compound  space group  system  method  result
CsBeH₃ (cesium beryllium hydride)  Pnma  -  the Bethe-Salpeter equation (on r2SCAN's bands)  BSE binding energy of the lowest singlet exciton 0.986 eV; energy of the first bright exciton relative to the lowest singlet exciton 0.000 meV; total oscillator strength f_tot of the first bright exciton 0.95 per nm³; lowest bright exciton oscillator strength for optimally polarised light 2.9 per nm³; exciton singlet–triplet splitting 210.0 meV
F₅H₄Na₉  P2/m  -  the Bethe-Salpeter equation (on r2SCAN's bands)  BSE binding energy of the lowest singlet exciton 1.255 eV; energy of the first bright exciton relative to the lowest singlet exciton 187 meV; splitting between the lowest singlet and the first non-dark singlet 187 meV; total oscillator strength f_tot of the first bright exciton 5.67 per nm³; lowest bright exciton oscillator strength for optimally polarised light 17.0 per nm³; exciton singlet–triplet splitting 488.7 meV
Rb2ZrSF4  Immm  -  the Bethe-Salpeter equation (on r2SCAN's bands)  BSE binding energy of the lowest singlet exciton 1.876 eV; energy of the first bright exciton relative to the lowest singlet exciton 408 meV; splitting between the lowest singlet and the first non-dark singlet 408 meV; total oscillator strength f_tot of the first bright exciton 3.19 per nm³; lowest bright exciton oscillator strength for optimally polarised light 9.6 per nm³; exciton singlet–triplet splitting 49.9 meV
O₅S₂  P1̄  gap: G0W0  the Bethe-Salpeter equation (on r2SCAN's bands)  BSE binding energy of the lowest singlet exciton 2.764 eV; energy of the first bright exciton relative to the lowest singlet exciton 7 meV; total oscillator strength f_tot of the first bright exciton 1.59 per nm³; lowest bright exciton oscillator strength for optimally polarised light 4.8 per nm³; exciton singlet–triplet splitting 1096.1 meV